First-principles data

Task: estimate the r2SCAN result for ordered Ti-for-Si substitution (1 per 16 Si sites) in silicon [Fd3̄m] (neutral Si₁₅Ti supercell, space group F4̄3m, uniaxial tension along [111], all other stress components relaxed).
Answer: min. Si-Si distance at max. stress (neighbors defined at zero strain) 2.33 angstrom, longest Si–Si bond length at peak stress (bonds as defined in the unstrained crystal) 2.88 angstrom, min. Si-Ti distance at max. stress (neighbors defined at zero strain) 2.54 angstrom and maximum Si–Ti bond length at peak stress (bonds as defined in the unstrained crystal) 2.71 angstrom

Q: What does r2SCAN on r2SCAN+rVV10 geometries give for one He atom in Al₃O₃N glass (remark: not checked against measurements; a learned potential made the glass)?
A: The dissolution energy at the most favourable site (referenced to the free gas, negative for binding, 5-cell median) is 0.39 eV.

Q: What does ωB97M-V//PBE0-D3(BJ) give for gaseous ReBr6 (remark: spin-orbit coupling is treated only roughly)?
A: The ground-state 2S+1 is 2.

Q: What does PBEsol ΔSCF on r2SCAN+rVV10 geometries give for a C atom (in C2H3O; bonded to 3 H and C) of reacted acetic acid (split into C2H3O (on Co and Si) and OH (on Si)) on bare CoSi2(111), ending in a Si-Co-Si trilayer (coverage 0.91 per nm²) (remark: not checked against measurements; other products may be lower)?
A: The C 1s binding energy shift with respect to C bound to 3 H and another C in gaseous AcOH (adsorbate-free surface's work function added) is -1.96 eV.

Task: estimate the LAK on r2SCAN geometries result for a Zn atom (bonded to 4 O at 1.93 to 2.06 Å) in InGaZnO₄ in the amorphous phase (defect-free, melt-quenched sample 1) (remark: such values missed their lab check; a learned potential made the glass).
Answer: C_Q(⁶⁷Zn) -20.6 MHz

Task: estimate the r2SCAN result for a Zn atom (bonded to 4 O; 3.98 Å from the defect) at an O vacancy holding two H (charge +2; as one H on metal and a hydroxyl; the missing O was bonded to 1 In and 3 Zn; nearest metals Zn at 1.9 Å, Zn at 1.9 Å, In at 2.4 Å, Zn at 2.5 Å and Zn at 3.0 Å) in amorphous In-Zn oxide (In:Zn = 1:3) (remark: such values missed their lab check; a learned potential made the glass).
Answer: C_Q(⁶⁷Zn) -18.4 MHz and EFG asymmetry parameter η 0.69

Task: estimate the r2SCAN+rVV10 result for a top Al atom (originally bonded to 5 F) carrying 2 SCH3 (the surface has 2 F fewer) on 5-coordinate surface site on α-AlF₃(011̄2) (1.92 nm^2 surface supercell) (remark: a state may be metastable).
Answer: net Bader charge on the Al atom 2.57 e, net Bader charge of all ligands -1.45 e, outward relaxation of the Al atom 0.24 angstrom, bond length from the Al atom to its nearest bonded surface atom 1.80 angstrom and number of remaining Al–surface bonds 4

Q: What does rev-vdW-DF2 give for CH3NC(CH3)(O)NCH3 adsorbed on Co(0001) (remark: this method missed its lab check)?
A: The formation energy relative to CH₄(g), NH₃(g), H₂O(g) and H₂(g) is 4.09 eV.

Q: What does LAK on r2SCAN geometries give for a Ga atom (bonded to 4 O; to 5 O without the defect; 3.26 Å from the defect) at interstitial H (charge +1; as a hydroxyl; nearest metals Ga at 2.6 Å, Zn at 2.6 Å, Ga at 2.6 Å, Ga at 2.9 Å and Ga at 3.3 Å) in a-InGaZnO (In:Ga:Zn = 2:3:1) (remark: such values missed their lab check; a learned potential made the glass)?
A: The C_Q (e²qQ/h) of ⁷¹Ga is 17.0 MHz.

Task: estimate the PBE0-D3(BJ)//ωB97X-D3(BJ) result for the gas-phase reaction e + InFBr → InF + Br⁺ + 2e (remark: not checked against measurements).
Answer: 0 K thermochemical limit for the reaction 13.12 eV

Task: estimate the r2SCAN+rVV10 result for the surface formed by adsorbing HF on bare InP(110) at an areal density of 8.2 nm⁻² (1.47 nm^2 surface supercell) (remark: a rebuilt layer, which a real surface needn't reach; this method missed its lab check on level shifts).
Answer: valence band maximum of the slab's upper half relative to vacuum -6.21 eV and LUMO level of the upper half of the slab relative to vacuum -4.26 eV

Q: What does TASK give for V_O near the a-ZrO₂/a-Al₂O₃ interface (distance to interface 2 = 3.1 Å, in a-ZrO₂, Zr coordination number 2) (remark: one site in one model; shallow levels aren't counted; a lower structure may be missing)?
A: The energetically favored charge state with the Fermi level at the top of the valence band of amorphous ZrO₂ is 2 e and the charge state of lowest formation energy at the conduction band minimum of amorphous ZrO₂ is 0.00 e.